Simulation summary

Within LDA, Cs2NiF6 (space group Fm-3m) is found to have an electron band mass of 3.41 m₀.
orthorhombic Mg2MnSe3 (space group Imm2) (at 4 GPa) was studied in LDA, where its electron band mass equals 1.73 m₀.
Within r²SCAN, monoclinic La2ScInO6 (space group C2/m) is found to have an electron band mass of 1.36 m₀.
Within rVV10, monoclinic C16H12O2 (space group P21/c) (remark: doubtful) is found to have an electron band mass of 4.05 m₀.
monoclinic C4H8N12O6 (space group P21/c) was studied in HSEsol+SOC, where its electron band mass equals 3.10 m₀.
rhombohedral USrO4 was studied in HSE06 (remark: doubtful), where its electron band mass equals 3.22 m₀.
Within HSE06, CaSiBr6 (space group R-3) (remark: doubtful) is found to have an electron band mass of 0.62 m₀.
Within PBEsol, c-boron nitride is found to have an electron band mass of 0.38 m₀.
monoclinic Sr2VO3 (space group C2/m) was studied in PBEsol, where its electron band mass equals 0.94 m₀.
rhombohedral Ga4Al3As7 (space group R3) (at 6 GPa) was studied in HSE06, where its electron band mass equals 0.32 m₀.
Within r2SCAN+D3(BJ), triclinic ZnAs2F12 (space group P-1) (at 6 GPa) is found to have an electron band mass of 0.72 m₀.
monoclinic Rb3KCu2As2 (space group Pm) (on the lattice of Rb3KCu2P2) was studied in HSE06, where its electron band mass equals 0.34 m₀.
triclinic CI5NS2 (space group P-1) was studied in LDA (remark: doubtful), where its electron band mass equals 3.61 m₀.
zinc-blende CdS (space group F-43m) (+1.5% shear strain between [110] and [001]) was studied in r2SCAN+D4, where its electron band mass equals 0.15 m₀. In experiments on unstrained CdS (phase not stated), the electron mass is 0.2 m_e (isotropic).
monoclinic C6H6S6 (space group P21/c) (at 6 GPa) was studied in r2SCAN+D3(BJ), where its electron band mass equals 1.38 m₀.
Rb3RhClF5 (space group Cm) was studied in r2SCAN+SOC (remark: doubtful), where its electron band mass equals 4.94 m₀.